1. In1 P1 Pt4 (space group P4/mmm): r2SCAN meta-GGA near-Fermi-level density of states (DOS, window half-width ≈ 0.4 eV) 0.309 states/eV per atom
2. Cd2 Ge2 Sr1 (space group I4/mmm), neutral Cd-on-Ge antisite, 25-atom supercell: HSE06 hybrid DFT near-Fermi-level density of states (DOS, window half-width ≈ 0.4 eV) 0.248 states/eV per atom
3. RbUCuS3 (space group Cmcm), Se substituting for S (5-fold site), 1 in 18: BEEF-vdW near-Fermi-level density of states (DOS, window half-width ≈ 0.4 eV) 0.642 states/eV per atom, spin polarization P close to the Fermi level 99.63 %, total spin moment m_s of the cell 12 Bohr magnetons, highest spin moment of any atom 2.065 Bohr magnetons
4. Hf2 Ta1 Te6 (space group C2/m): HISS near-Fermi-level density of states (DOS, window half-width ≈ 0.4 eV) 0.325 states/eV per atom
5. Al1 Cu2 Ir1 Sc4 (space group R-3m), Zn replacing Cu, 1 in every 8 substituted: GGA-PBEsol near-Fermi-level density of states (DOS, window half-width ≈ 0.4 eV) 0.617 states/eV per atom
6. Sc2 Se1 (space group P6_3/mmc): GGA-PBEsol near-Fermi-level density of states (DOS, window half-width ≈ 0.4 eV) 1.293 states/eV per atom
7. NbPt6Ga (space group P4/mmm), neutral Pt-on-Ga antisite, 32-atom cell: r²SCAN+SOC near-Fermi-level density of states (DOS, window half-width ≈ 0.4 eV) 0.518 states/eV per atom
8. Al2 As1 In3 N4 (space group Cm), B replacing Al (next to 1 N), 1 in every 6 substituted: GGA-PBEsol near-Fermi-level density of states (DOS, window half-width ≈ 0.4 eV) 0.057 states/eV per atom